First-principles data

r2SCAN run on NiSe (nickel(II) selenide) (space group R3m), (10-10) surface, slab: large finished: COOH adsorption energy (r2SCAN) = -0.41 eV, HCOO adsorption energy (r2SCAN) = 0.00 eV, r²SCAN relative adsorption energy ΔΔE_ads(COOH − HCOO) = -0.41 eV